DFT results

| crystal | space group | case | theory | potential energy offset for electrons across the fault, cation-face side minus anion-face side [eV] |
|---|---|---|---|---|
| SiC | F-43m | twin lamella three spacings thick on (111), both faces together | PBEsol on r2SCAN geometries | 0.243 |